r2SCAN run on amorphous InGaZnO4 with a low mass density of 5.24 g cm⁻³, Zn atom (bonded to 4 O; 3.99 Å from the defect) at interstitial H (charge -1; as a hydroxyl; nearest metals Zn at 2.6 Å, In at 2.7 Å, In at 2.7 Å, Ga at 3.0 Å and Ga at 3.3 Å) (remark: not checked against measurements; a learned potential made the glass; metals trap two of the electrons, and in HSE06 such forms are almost never as stable as charge +1; includes a lasting rearrangement of the glass; without the cell's charged background, about 0.2 eV higher per unit of positive charge; with the core hole its sign may differ) finished: ΔEB(Zn 1s, initial state) with respect to the pristine-film Zn average = -0.42 eV, change in the atom's initial-state Zn 1s binding energy on introducing the defect = -0.57 eV